[HSE06 hybrid DFT] HfZrTa2Si2 in I4mm, (100) surface, 5.7 Å film: workfunction = 3.92 eV
[GGA-PBEsol] Sc₆FeZn₅ in Immm (remark: without LO-TO splitting): ω_max(Γ) = 251 cm^-1
[r2SCAN meta-GGA] InNiO₃ in R3c: net magnetization = 0.20 Bohr magnetons per atom
[HSE06 hybrid DFT] CaIrAl₃Ga₃ in P4mm: D(E) averaged from about 0.4 eV below to about 0.4 eV above E_F = 0.270 states/eV per atom
[r2SCAN meta-GGA] (110) ZrNH surface in F4̄3m, thickness t = 3.5 Å: E_surf = 1.21 J/m^2
[vdW-DF-cx] MgBeSe₂ in Cm, polonium-on-selenium substitution (PoSe) (next to 1 Be), 1 in every 24 substituted: calculated max. energy gap near E_F = 2.341 eV, calculated energy of the lowest unoccupied state relative to the highest occupied state = 2.341 eV
[r2SCAN meta-GGA] ordered BaIn₂.₅Al₁.₅ in C222, tin-on-aluminum substitution (SnAl) (5-fold site), 1 in every 9 substituted: a = 6.882 Å, b = 6.928 Å, c-axis lattice parameter = 11.72 Å, ⟨d⟩ from the doped site to its 5 NNs = 2.931 Å, relative change in mean atomic volume = 1.393 %
[r2SCAN+rVV10] double perovskite LiLa₂MoO₆, nitrogen-on-oxygen substitution (NO) (site 2 of 3), 1 in every 24 substituted: total spin moment per cell = 3 Bohr magnetons, largest local magnetic moment (spin contribution) = 0.542 Bohr magnetons
[HSE06 hybrid DFT] Mg3La3AuIn2 in P-62m: D(E) averaged from about 0.2 eV below to about 0.2 eV above E_F = 0.616 states/eV per atom
[PET-OMat-S (machine-learned potential)] (112̄0) KGeVCl₆ surface in P312, thickness t = 6.5 Å: E_surf = 0.06 J/m^2
[WC] CsCl-type RhAl, ruthenium-on-aluminum substitution (RuAl), doped with 12.5% ruthenium: D(E) averaged from about 0.4 eV below to about 0.4 eV above E_F = 0.661 states/eV per atom, spin polarisation near the Fermi level = -10.43 %, largest local magnetic moment (spin contribution) = 0.654 Bohr magnetons
[r2SCAN meta-GGA] LiScHf2O6 in R3, Cd substituting for Li, 1 in 4: a = 5.386 Å, c-axis lattice parameter = 14.34 Å, ⟨d⟩ from the doped site to its 3 NNs = 2.209 Å, relative change in mean atomic volume = 1.953 %
[BEEF-vdW] HfAu5 in C2/m, (100) surface, 17.6 Å film (remark: doubtful): D(E) averaged from about 0.2 eV below to about 0.2 eV above E_F = 0.429 states/eV per atom
[r2SCAN+SOC] Ta₈Ru in I4/mmm: D(E) averaged from about 0.2 eV below to about 0.2 eV above E_F = 0.925 states/eV per atom
[r2SCAN meta-GGA] (010) CsRbPb₂Bi₂ surface in Imm2, thickness t = 7.0 Å: electron affinity (EA) = 2.57 eV
[HSE06 hybrid DFT] (100) Ni₂CuIn surface in I4̄m2, thickness t = 5.6 Å (remark: doubtful: it includes the strain energy of another functional's geometry): E_surf = 1.57 J/m^2
[DFT-LDA] (101̄0) Ti₂Al surface in P6₃/mmc, thickness t = 3.9 Å (remark: doubtful: it includes the strain energy of another functional's geometry): E_surf = 2.49 J/m^2
[HSE06 hybrid DFT] Co₃Cu₂Al₈ in Cmmm, iron-on-cobalt substitution (FeCo) (8-fold site), 1 in every 6 substituted: D(E) averaged from about 0.4 eV below to about 0.4 eV above E_F = 0.265 states/eV per atom
[PET-MAD-S 1.6 (machine-learned potential)] Cu₂SiS₂Se in Imm2: bulk modulus B_0 = 76 GPa
[PBEsol+D3(BJ)+SOC] ordered GaSe₀.₅S₀.₅ in R3m, nanosheet, 2L (remark: doubtful): electron affinity (EA) = 3.74 eV
[HSEsol] Ca2LaAg2Ge2, (11-20) film, about 11 Å thick (on the ordered crystal's own axes), with Cu for the outermost Ag: D(E) averaged from about 0.2 eV below to about 0.2 eV above E_F = 0.353 states/eV per atom
[r2SCAN meta-GGA] (112̄0) HfTa₂Nb₂ surface in R3̄m, thickness t = 11.7 Å: average distance from each atom to its closest neighbor = 2.756 Å, film thickness (nucleus to nucleus) = 9.433 Å, shortest nearest-neighbor distance = 2.657 Å
[r2SCAN meta-GGA] ordered ScSe₀.₂₅S₀.₇₅ in Cmmm: D(E) averaged from about 0.4 eV below to about 0.4 eV above E_F = 0.481 states/eV per atom
[GGA-PBEsol] ordered Mg₁.₇₅Cd₀.₂₅Si in P4̄3m: formation enthalpy = -0.12 eV/atom
[GGA-PBEsol] BaSc₄Al₅ in P4/mmm, gallium-on-aluminum substitution (GaAl) (site 3 of 3), 1 in every 20 substituted: energy of substitution = -0.29 eV
[GGA-PBEsol] Ca₂Au₃Ga₄Al in C222, germanium-on-gallium substitution (GeGa) (site 2 of 3), 1 in every 12 substituted: D(E) averaged from about 0.4 eV below to about 0.4 eV above E_F = 0.391 states/eV per atom
[r2SCAN meta-GGA] Ca₂ScRh₇P₃ in I4̄m2, neutral vacancy on the rhodium sublattice (VRh) (site 2 of 4), pure-element reservoirs, 26-atom supercell: energy of formation = 1.13 eV
[HSEsol] kutnohorite CaMnC₂O₆: calculated max. energy gap near E_F = 5.207 eV, calculated energy of the lowest unoccupied state relative to the highest occupied state = 5.207 eV, largest local magnetic moment (spin contribution) = 4.608 Bohr magnetons
[HSE06 hybrid DFT] ZrRhAl₂ in P4/mmm, neutral zirconium interstitial (Zrᵢ), pure-element reservoirs, 32-atom supercell (remark: doubtful: it includes the strain energy of another functional's geometry): energy of formation = 4.34 eV
[GGA-PBEsol] Pr₂Ag₂O₅ in C2/m: cell volume per atom = 13.7 A^3/atom
[optB86b-vdW] MgYSn₂ in P4/mmm, lithium-on-magnesium substitution (LiMg), 1 in every 8 substituted: D(E) averaged from about 0.4 eV below to about 0.4 eV above E_F = 0.489 states/eV per atom
[SG4] Ca₂AlSi in Amm2: D(E) averaged from about 0.2 eV below to about 0.2 eV above E_F = 0.389 states/eV per atom, Fermi velocity averaged over the Fermi surface = 3.924 10⁵ m/s